Simulation summary

At the r2SCAN meta-GGA level, a neutral Cs vacancy (V_Cs) in trigonal CsAu3S2 (space group #164) (36-atom cell) shows a mean outward displacement of first-shell atoms from the defect site of 0.025 Å and a maximum host-atom displacement Δr_max of 0.059 Å. According to r²SCAN+D3(BJ), a neutral Te-on-Se antisite defect (Te_Se) (site 1 of 4) in trigonal GaAlTeSe (space group #156) (48-atom cell) has a mean outward displacement of first-shell atoms from the defect site of 0.112 Å and a maximum host-atom displacement Δr_max of 0.114 Å. According to DFT (PBEsol), a neutral Ga-on-Al antisite in Sr3Ga3Al2 (space group P21/m) (32-atom cell) has a mean outward displacement of first-shell atoms from the defect site of -0.001 Å and a maximum host-atom displacement Δr_max of 0.036 Å. According to r2SCAN meta-GGA, a neutral Pd-on-Nb antisite defect (Pd_Nb) (site 1 of 2) in orthorhombic Ti4Nb3Pd (space group #47) (32-atom cell) has a mean outward displacement of first-shell atoms from the defect site of -0.046 Å and a maximum host-atom displacement Δr_max of 0.074 Å. According to r2SCAN meta-GGA, a neutral Zr vacancy (V_Zr) in cubic ZrNi4Ga (space group #216) (24-atom cell) has a mean outward displacement of first-shell atoms from the defect site of -0.113 Å and a maximum host-atom displacement Δr_max of 0.535 Å. According to r2SCAN meta-GGA, a neutral Mn vacancy (V_Mn) in tetragonal MnFe5Co2 (space group #139) (32-atom cell) has a mean outward displacement of first-shell atoms from the defect site of -0.125 Å and a maximum host-atom displacement Δr_max of 0.125 Å. At the r2SCAN meta-GGA level, a neutral Ge-on-Cu antisite (site 2 of 3) in Cu5Ge (space group C2/m) (36-atom cell) shows a mean outward displacement of first-shell atoms from the defect site of 0.037 Å and a maximum host-atom displacement Δr_max of 0.161 Å. According to r2SCAN meta-GGA, a neutral Cr vacancy (V_Cr) in tetragonal BaCuCrAs2 (space group #119) (25-atom cell) has a mean outward displacement of first-shell atoms from the defect site of 0.027 Å and a maximum host-atom displacement Δr_max of 0.148 Å. At the r²SCAN+rVV10 level, a neutral Sn-on-Te antisite defect (Sn_Te) (site 7 of 8) in monoclinic Sn2BiSb3Te8 (space group #8) (42-atom cell) shows a mean outward displacement of first-shell atoms from the defect site of -0.116 Å and a maximum host-atom displacement Δr_max of 0.227 Å. According to r2SCAN meta-GGA, a neutral Pt-on-Ni antisite in CoPtNiSi3 (space group R3m) (24-atom cell) has a mean outward displacement of first-shell atoms from the defect site of 0.114 Å and a maximum host-atom displacement Δr_max of 0.145 Å. According to r2SCAN meta-GGA, a neutral Zn vacancy in CaAg2Zn2 (space group I4/mmm) (25-atom cell) has a mean outward displacement of first-shell atoms from the defect site of -0.073 Å and a maximum host-atom displacement Δr_max of 0.096 Å. At the r2SCAN meta-GGA level, a neutral Hg vacancy (V_Hg) in monoclinic Cu2HgSnS2Te2 (space group #5) (32-atom cell) shows a mean outward displacement of first-shell atoms from the defect site of -0.202 Å and a maximum host-atom displacement Δr_max of 0.350 Å. According to r2SCAN meta-GGA, a neutral Ni vacancy (V_Ni) (5-fold site) in tetragonal SrNi2Sb2 (space group #129) (30-atom cell) has a mean outward displacement of first-shell atoms from the defect site of 0.062 Å and a maximum host-atom displacement Δr_max of 0.191 Å. According to r²SCAN+rVV10, a neutral O vacancy (V_O) in rhombohedral SnZrO3 (space group #148) (40-atom cell) has a mean outward displacement of first-shell atoms from the defect site of -0.039 Å and a maximum host-atom displacement Δr_max of 0.293 Å. According to r2SCAN meta-GGA, a neutral Zr vacancy (V_Zr) in tetragonal ZrPt5As (space group #123) (28-atom cell) has a mean outward displacement of first-shell atoms from the defect site of -0.034 Å and a maximum host-atom displacement Δr_max of 0.043 Å. At the r2SCAN meta-GGA level, a neutral Sr-on-Sn antisite defect (Sr_Sn) (site 3 of 3) in hexagonal SrNb6Sn6 (space group #191) (26-atom cell) shows a mean outward displacement of first-shell atoms from the defect site of 0.024 Å and a maximum host-atom displacement Δr_max of 0.497 Å. At the r2SCAN meta-GGA level, a neutral Bi-on-In antisite defect (Bi_In) in tetragonal MgIn2Bi (space group #123) (32-atom cell) shows a mean outward displacement of first-shell atoms from the defect site of 0.076 Å and a maximum host-atom displacement Δr_max of 0.176 Å. According to r2SCAN meta-GGA, a neutral Al-on-Ti antisite defect (Al_Ti) in cubic TiRuNiAl (space group #216) (32-atom cell) has a mean outward displacement of first-shell atoms from the defect site of -0.018 Å and a maximum host-atom displacement Δr_max of 0.027 Å. At the r2SCAN meta-GGA level, a neutral Y vacancy (site 2 of 3) in Y4S3O4 (space group Amm2) (33-atom cell) shows a mean outward displacement of first-shell atoms from the defect site of 0.240 Å and a maximum host-atom displacement Δr_max of 1.082 Å. According to r2SCAN meta-GGA, a neutral Si-on-Li antisite defect (Si_Li) in monoclinic Li4Ca3Si2N6 (space group #12) (30-atom cell) has a mean outward displacement of first-shell atoms from the defect site of -0.045 Å and a maximum host-atom displacement Δr_max of 0.630 Å. According to r2SCAN meta-GGA, a neutral Pd vacancy (V_Pd) in orthorhombic Pd2Au5Ag (space group #55) (32-atom cell) has a mean outward displacement of first-shell atoms from the defect site of -0.030 Å and a maximum host-atom displacement Δr_max of 0.057 Å. At the r2SCAN meta-GGA level, a neutral Cu vacancy (V_Cu) (next to 8 Cu and 4 Ni) in tetragonal RhNiCu6 (space group #123) (32-atom cell) shows a mean outward displacement of first-shell atoms from the defect site of -0.026 Å and a maximum host-atom displacement Δr_max of 0.040 Å. According to r2SCAN meta-GGA, a neutral Ta vacancy (V_Ta) (site 1 of 3) in hexagonal Ta5CN4 (space group #187) (40-atom cell) has a mean outward displacement of first-shell atoms from the defect site of 0.097 Å and a maximum host-atom displacement Δr_max of 0.155 Å. According to r2SCAN meta-GGA, a neutral Sc vacancy (V_Sc) in rhombohedral Sc2Fe3Ir (space group #166) (24-atom cell) has a mean outward displacement of first-shell atoms from the defect site of -0.015 Å and a maximum host-atom displacement Δr_max of 0.186 Å.